First-principles data

ωB97X-D3(BJ) run on gaseous AlH2(OtBu), name: (tert-butoxo)dihydridoaluminium finished: Al–H distance (center to ligand) = 1.578 Å, aluminum–oxygen distance = 1.689 Å, θ(H–Al–H) = 123 °, minimum bond angle θ(H–Al–O) = 116 °, largest H–Al–O bond angle = 121 °
HSE run on free-standing monolayer 1T-SnS2 finished: theoretical band gap energy = 2.52 eV
RPBE//rev-vdW-DF2 run on reaction Ru(cymene)(tmm)(g) + 28 H2O(g) → Ru(s) + 14 CO2(g) + 38 H2(g), cymene: p-cymene, tmm: trimethylenemethane (remark: this method missed its lab check, putting depositions too far uphill) finished: E_elec(products) − E_elec(reactants) = 11.88 eV, thermodynamic driving force as ΔG of reaction at 200 °C, each gas at 1 bar = -6.63 eV, thermodynamic driving force as ΔG of reaction at 300 °C, each gas at 1 bar = -9.09 eV, thermodynamic driving force as ΔG of reaction at 400 °C, each gas at 1 bar = -11.64 eV
RPBE on rescaled r2SCAN geometries run on NiSi in Pnma, substrate-free layer, 0.77 nm thick, parallel to the (100) plane, 12 atomic layers, Si termination top and bottom, bulk-truncated d_12(Si–Ni) = 0.87 Å, ordered F adatoms (5.4 nm⁻²) on the top face only (remark: this method missed its lab check on elements' work functions) finished: work function Φ averaged over both faces = 5.27 eV
r2SCAN+rVV10 run on single Al atom on unsupported pristine single-layer graphene at 4% equibiaxial tensile strain, where the adatom comes to rest (remark: this method missed its lab check) finished: out-of-plane distance from the center plane of the sheet = 2.10 Å
dielectric-dependent range-separated hybrid r2SCAN run on an adatom of S on free-standing monolayer SnS (puckered) finished: lowest-energy charge state for a mid-gap Fermi level = 0.00 e, highest stable charge state = 2 e, q_min (stable charge states) = -2 e
r2SCAN+rVV10 run on single ruthenium atom on the (100) face of tantalum finished: exchange-reaction energy with a surface atom = 1.403 eV
ωB97X-D3(BJ) run on gaseous TaCl4(O2CH)⁻, doublet, anion of: tetrachloro(formato)tantalum finished: largest Cl–Ta–O bond angle = 152 °, θ(O–Ta–O) = 59 °